Calculated properties

| Crystal | Space group | System | Method | Result |
|---|---|---|---|---|
| BaPtSi | P2₁3 | lattice fixed to that of BaRhSi | DFT (r2SCAN) | mean nearest-neighbour distance 2.624 Å; mean distance between the platinum site and the 3 closest atoms 2.381 Å |
| RuCoCuAl | P4mm | applied [001]–[110] shear of +1.5% | DFT-PBEsol | mean nearest-neighbour distance 2.458 Å; minimum first-shell distance around Cu 2.427 Å; largest Cu–ligand distance in the first coordination shell 3.004 Å |
| Au₃Zn | Immm | lattice fixed to that of Au₃Al | DFT (r2SCAN) | mean nearest-neighbour distance 2.699 Å; mean distance between the zinc site and the 8 closest atoms 2.726 Å |
| NbSn₂Se₂S₄ | C2/m | +1.5% biaxial strain in (001), no Poisson relaxation | r²SCAN+D3(BJ) | mean nearest-neighbour distance 2.551 Å; minimum first-shell distance around S 2.518 Å; largest S–ligand distance in the first coordination shell 2.635 Å |